{"compound": "Y₃BiO₄SeS", "space_group": "Amm2", "method": "MACE-MPA-0 (machine-learned potential)", "volume [Å³/atom]": 17.7}
{"compound": "SnPbTe₂", "space_group": "P4/mmm", "method": "MACE-MPA-0 (machine-learned potential)", "volume [Å³/atom]": 34.1}
{"compound": "Be₃La₂P₄", "space_group": "P-6m2", "method": "PET-MAD-S 1.6 (machine-learned potential)", "volume [Å³/atom]": 22.3}
{"compound": "MgZnCd₂O₄", "space_group": "Amm2", "method": "r²SCAN", "volume [Å³/atom]": 14.7}
{"compound": "In₄Al₂P₃As₃", "space_group": "Cm", "method": "GGA-PBE", "volume [Å³/atom]": 25.9}
{"compound": "Sr₄As₂O", "space_group": "I4/mmm", "method": "GGA-PBE", "volume [Å³/atom]": 27.9}
{"compound": "TaNbV2P4", "space_group": "Cm", "method": "SevenNet-l3i5 (machine-learned potential)", "volume [Å³/atom]": 14.9}
{"compound": "GeSb₂STe₃", "space_group": "R3m", "method": "LDA", "volume [Å³/atom]": 27.5}
{"compound": "ordered Mg₀.₅Zn₀.₅Se", "space_group": "R3m", "method": "RPBE", "volume [Å³/atom]": 27.0}
{"compound": "Al₂SnO₅", "space_group": "Cmcm", "method": "SevenNet-0 (machine-learned potential)", "volume [Å³/atom]": 11.3}
{"compound": "Sr3CrN3", "space_group": "P63/m", "method": "r²SCAN", "volume [Å³/atom]": 19.6}
{"compound": "Ga₅AlP₂NAs₃", "space_group": "Pm", "method": "GGA-PBEsol", "volume [Å³/atom]": 19.7}